First-principles data

[r2SCAN with HSE06 band edges] Li4GeO4 (lithium orthogermanate) [Cmcm, orthorhombic], Li_Ge: (-2/-3) defect level above the top of the valence band = 4.92 eV, (-2/-3) defect level below the bottom of the conduction band = 1.27 eV
[DFT-HSE06] Al2Se3 (aluminum selenide) [Cc, monoclinic], F_Se, Wyckoff position 4a (0.2, 0.09, 0.63): (+1/-1) defect level above the top of the valence band = 1.88 eV, (+1/-1) defect level below the bottom of the conduction band = 1.01 eV